Crystal, Symmetry, System, Theory, Remark, Result
WCrMo, No. 115, -, revTPSS, -, density of states within about 0.4 eV of the Fermi energy 1.199 states/eV per atom
NiMn2Ge, No. 123, -, PBEsol, -, single-crystal elastic constant C12 145.8 GPa; single-crystal elastic constant C13 127.2 GPa; single-crystal elastic constant C33 279.1 GPa; single-crystal elastic constant C44 117.5 GPa; maximum site-projected spin moment 2.276 Bohr magnetons; magnetocrystalline anisotropy energy E_MCA (positive favors an easy axis) 0.156 meV atom⁻¹
Ag2W2NbAl3, No. 25, at p = 3 GPa, PBEsol, -, volume per atom 15.6 A^3/atom
AgMg3Ca4Sr4, No. 1, at p = 1 GPa, r²SCAN, "doubtful: the cells may differ in a second way, such as a distortion that only some of them made, so their differences needn't come from the stated change", mass density 2.620 g cm⁻³; mean nearest-neighbour distance 3.255 Å; shortest Mg–neighbor distance in the first coordination shell 2.989 Å; distance from Mg to its farthest first-shell neighbor 3.869 Å; ΔV/V -8.425 %